Calculated properties

| formula | system | method | remark | IR band intensity per simulation cell (electric field along the surface normal) [km/mol] |
|---|---|---|---|---|
| (101) surface of α-cristobalite SiO$_2$ with 4.9 Q³ silanols/nm² | band of the rock of CH3 bonded to Ga (3 modes per cell) at the reacting site after the step O-H* + GaMe3 → O-GaMe2* + CH4, slab model with a cell area of 1.6 nm² | r2SCAN+rVV10 | not checked against measurements; the product may have lower forms | 55 |
| otherwise H-covered Si(110) | band of the Si-H stretch of SiH bonded to three Si (2 modes per cell) at the reacting site before the step Cl* + H* → HCl(g) (at two bonded surface atoms (Si-Cl and Ge-H)), 1.3 nm² cell | rev-vdW-DF2 | not checked against measurements | 15 |
| β-phase Si$_3$N$_4$ (0001) surface with areal densities of 6.0 NH$_2$/nm² and 6.0 NH/nm² | band of the scissor of NH2 bonded to Si (2 modes per cell) at the reacting site before the step N-H* + SiMe2(NMe2)2 → N-SiMe(NMe2)2* + CH4, slab model with a cell area of 1.5 nm² | PBEsol | not checked against measurements | 58 |
| bare (0001)-oriented Ru | band of the twist of NH2 bonded to two Ru (one mode per cell) at the reacting site after the step NH3 → NH2* + H* (NH3 dissociates at a bond to H), slab model with a cell area of 1.0 nm² | PBEsol | not checked against measurements; the product may have lower forms | 0.0 |